Calculated properties

- aluminium arsenide (AlAs), Al_As center, charge +4, atom: As with 5 Al at 2.47 to 2.64 Å, 2.6 Å from the defect: DFT-r2SCAN As Bader charge q (ground state) -2.08 e, Δq_Bader(As) relative to the pristine bulk -0.09 e
- germanium (Ge), As_Ge–S_Ge, at the measured lattice, charge +1, atom: As with 3 Ge at 2.45 Å, part of the defect: DFT-r2SCAN As Bader charge q (ground state) -0.33 e